DFT results

| Compound | Space group | Method | Remark | ΔHf [eV per atom] |
|---|---|---|---|---|
| Ag2 Cs1 F3 | Immm, No. 71 | WC | - | -1.61 |
| Br1 H1 Lu1 | R-3m, No. 166 | PET-MAD-S 1.6 (machine-learned potential) | doubtful: it includes the strain energy of another functional's geometry | -1.32 |